We ran PBE0-D3(BJ)//ωB97X-D3(BJ) on the gas-phase dissociative electron attachment e⁻ + TiCp(OMe) → Ti(OMe)⁻ + Cp (remark: not checked against measurements) and found that its Eth (thermochemical, 0 K) is 3.89 eV.